Simulation summary

In-Ga-Zn oxide (amorphous, 2:1:1 metal atomic ratio), O atom (of a hydroxyl; neighbours In at 2.17 Å (which has 6 O), In at 2.25 Å (6 O), In at 2.29 Å (6 O); H at 0.967 Å; 0.97 Å from the defect) at interstitial H (charge +1; as a hydroxyl; nearest metals In at 2.7 Å, In at 2.7 Å, In at 2.8 Å, In at 3.2 Å and Ga at 3.4 Å) / r2SCAN ΔSCF (remark: a learned potential made the glass; without the cell's charged background, about 0.2 eV higher per unit of positive charge) / ΔEB(O 1s) with respect to the pristine-film O average 2.21 eV